CuScOTe (space group R-3m); SevenNet-0 (machine-learned potential); formation energy -1.64 eV per atom